dmap adsorbed on Al/Ni-terminated NiAl(110), dmap: 1-dimethylamino-2-propoxide; rev-vdW-DF2; shortest O–Al bond length between adsorbate and surface: 1.90 Å; shortest O–Ni bond length between adsorbate and surface: 2.20 Å; shortest N–Al bond length between adsorbate and surface: 2.28 Å; d(C–C) in the adsorbate: 1.52 Å; carbon–oxygen bond length in the adsorbate: 1.45 Å; carbon–nitrogen bond length in the adsorbate: 1.48 Å